Simulation summary

Task: estimate the DFT-PBEsol result for ZnCd2Ge3As6 (C2).
Answer: formation energy per atom 0.0 eV/atom

Q: What does DFT (r2SCAN) give for L21 TaFe₂Al (+2.4% biaxial strain parallel to (110)) (remark: without LO-TO splitting)?
A: The highest phonon wavenumber at q = 0 (without LO–TO splitting) is 350 cm^-1.